First-principles data

r²SCAN run on ordered Mg0.25Hg0.75As4 (P-1, #2) finished: net magnetic moment = 0.00 μB per atom
r2SCAN+rVV10 run on TiSb2 (I4/mcm, #140) finished: net magnetic moment = 0.00 μB per atom
r²SCAN run on Zr8N5 (P-4m2, #115) finished: net magnetic moment = 0.00 μB per atom
r²SCAN run on Ta3MnFe8Al4 (Pm-3m, #221) finished: net magnetic moment = 0.00 μB per atom
HSE06+D3 run on (OF2)(CF4) (P2_1, #4) finished: net magnetic moment = 0.00 μB per atom
r²SCAN run on FeCo2Be3Si2 (P4/mmm, #123) finished: net magnetic moment = 0.00 μB per atom
r²SCAN run on Zr6ON4H2 (R-3m, #166) finished: net magnetic moment = 0.00 μB per atom
r2SCAN+U run on Li3UF6 (P2_1/m, #11) (remark: the magnetic order is undecided) finished: net magnetic moment = 0.30 μB per atom